Calculated properties

Task: estimate the TASK result for a vacant As site near the interface of Al2O3 with As-terminated In0.5Ga0.5As(001) (3.8 Å from interface 1 toward the In0.5Ga0.5As bulk, top As-terminated (001) In0.5Ga0.5As/Al2O3 boundary, bonds to 2 Ga + 2 In) (remark: one site in one model; includes a wider rearrangement of the stack; not converged with the cell's size; the same calculation in HSE06 missed its lab check).
Answer: +1/-1 trap level above the In0.5Ga0.5As valence band edge 0.39 eV